Computed values

Task: estimate the HSE result for yttrium selenide (Y2Se3) [C2/m].
Answer: calculated least direct gap 2.50 eV, calculated band gap with spin-orbit coupling 1.84 eV and calculated least direct gap with spin-orbit coupling 2.47 eV

Q: What does HSE give for AlNi2YSr2O7 [Ima2]?
A: The calculated least direct gap is 3.23 eV.

Task: estimate the HSE result for lanthanum iron nitride (La2FeN3) [C2/c].
Answer: calculated least direct gap 1.66 eV

Task: estimate the HSE result for rubidium lanthanum yttrium selenide (Rb2LaYSe4) [P2/m].
Answer: calculated least direct gap 2.85 eV, calculated band gap with spin-orbit coupling 2.69 eV and calculated least direct gap with spin-orbit coupling 2.71 eV